Computed values

We ran r2SCAN on r2SCAN+rVV10 geometries on an N atom (in C6H18N3Sn; bonded to 2 C and Sn, and to Ru of the surface) of reacted Sn(NMe2)4 (split into C6H18N3Sn (on Ru) and C2H6N (on Ru)) on 0.25 ML O(hcp)/Ru(0001)-(2×2) (adsorbed at a surface density of 0.99 × 10¹⁴ per cm²) (remark: other products may be lower) and found that its N Bader charge (ground state) is -1.16 e, its Bader charge on N in the core-hole state, including the charge of the hole is -1.16 e and its gain in QTAIM electron population of the adsorbate due to the core hole (exaggerates the charge transfer) is 0.70.
We ran r2SCAN on an interstitial H atom paired with a B-on-Si substitution (H_{i}–B_{Si}) in beta-Si3N4 (net charge 0 e) and found that its Bader charge on a single N atom at 3.8 Å from the defect centre is -2.32 e and its Bader charge on a single N atom at 4.2 Å from the defect centre is -2.32 e.
When a S-on-N substitution (S_{N}) in wurtzite GaN [P63mc, No. 186] (charge +1, atom: N with 4 Ga at 1.91 to 1.96 Å, 3.3 Å from the defect) is calculated with r2SCAN, the net Bader charge on N in the ground state is -1.60 e and the Bader charge difference Δq of N (defective minus pristine crystal) is 0.01 e.
When an N atom (in N2, which has no bond to the surface; bonded to N; accepting an H bond from O; one of 2 alike) of reacted N2O (split into N2 (with no bond to the surface) and O (on Ti)) on O/TiN(111) (1 ML in bulk-continuation N sites, 1/3 of the O present as OH) (adsorbed at a surface density of 1.08 × 10¹⁴ per cm²) is calculated with r2SCAN on r2SCAN+rVV10 geometries (remark: an idealized termination; other products may be lower; a charge-transfer final state, so the main line may lie higher), the Bader charge on N in the core-hole state, including the charge of the hole is -0.73 e and the gain in QTAIM electron population of the adsorbate due to the core hole (exaggerates the charge transfer) is 0.95.
We ran r2SCAN on r2SCAN+rVV10 geometries on an N atom (in H4NSi; bonded to 2 H and Si; accepting an H bond from O) of the adsorbed product of the step O-SiH2(NEt2)* + NH3 → O-SiH2(NH2)* + HNEt2 (earlier: SiH2(NEt2)2 binds at O-H and loses NEt2 as HNEt2) on α-cristobalite SiO2(101) with 4.9 single silanols per nm² (coverage 0.61 per nm²) (remark: the product may have lower forms) and found that its N Bader charge (ground state) is -1.61 e, its Bader charge on N in the core-hole state, including the charge of the hole is -1.41 e and its gain in QTAIM electron population of the adsorbate due to the core hole (exaggerates the charge transfer) is 0.14.
We ran r2SCAN on r2SCAN+rVV10 geometries on an N atom (in C2H7InNO; bonded to 2 C and In, and to Ga of the surface) of the adsorbed product of the step O-In(NMe2)2* + H2O → O-In(NMe2)(OH)* + HNMe2 (earlier: In(NMe2)3 monomer binds at O-H and loses NMe2 as HNMe2) on a-InGaZnO4 (6.9 OH/nm²) (adsorbed at a surface density of 0.86 × 10¹⁴ per cm²) (remark: one small patch, and a learned potential made the glass; the surface is metastable, as it has a lower form; the product may have lower forms) and found that its N Bader charge (ground state) is -1.26 e, its Bader charge on N in the core-hole state, including the charge of the hole is -1.20 e and its gain in QTAIM electron population of the adsorbate due to the core hole (exaggerates the charge transfer) is 0.31.
When an N atom (bonded to 2 C and Zr; accepting an H bond from O; one of 2 alike) of intact adsorbed ZrCp(NMe2)3 on hydroxylated monoclinic HfO2(-111) surface (2.3 terminal OH/nm², 2.3 bridging OH/nm²) (adsorbed at a surface density of 0.76 × 10¹⁴ per cm²) is calculated with r2SCAN on r2SCAN+rVV10 geometries, the N Bader charge (ground state) is -1.28 e, the Bader charge on N in the core-hole state, including the charge of the hole is -1.21 e, the gain in QTAIM electron population of the adsorbate due to the core hole (exaggerates the charge transfer) is 0.12 and the spread of initial-state N 1s binding-energy shifts over like sites (maximum minus minimum) is 0.15 eV.
When an N atom (bonded to 2 C and Hf) of intact adsorbed Hf(NMe2)4 on bare W(110) (coverage 0.88 per nm²) is calculated with r2SCAN on r2SCAN+rVV10 geometries (remark: at best metastable, as a reacted form is lower), the N Bader charge (ground state) is -1.30 e.
When interstitial N in α-Al2O3 [R-3c] (charge -1, atom: N with 1 O at 1.50 Å and 3 Al at 1.84 to 1.90 Å, part of the defect) is calculated with r2SCAN, the net Bader charge on N in the ground state is -1.36 e.
We ran r2SCAN on N bound to a monovacancy in Ti [P63/mmc, No. 194] (N coordinated by 6 Ti) and found that its QTAIM atomic charge q(N) is -1.95 e and its QTAIM atomic basin volume of N is 11.2 Å^3.
We ran r2SCAN on r2SCAN+rVV10 geometries on an N atom (bonded to 2 C and Si) of gaseous (diethylamino)trimethylsilane (SiMe3(NEt2)) (molecule in vacuo) and found that its N Bader charge (ground state) is -1.56 e and its Bader charge on N in the core-hole state, including the charge of the hole is -1.33 e.
When an N atom (bonded to H and 2 C, and to Rh of the surface) of intact adsorbed pyrrole on clean Rh(111) (adsorbed at a surface density of 1.01 × 10¹⁴ per cm²) is calculated with r2SCAN on r2SCAN+rVV10 geometries, the N Bader charge (ground state) is -1.16 e, the Bader charge on N in the core-hole state, including the charge of the hole is -1.19 e and the gain in QTAIM electron population of the adsorbate due to the core hole (exaggerates the charge transfer) is 0.75.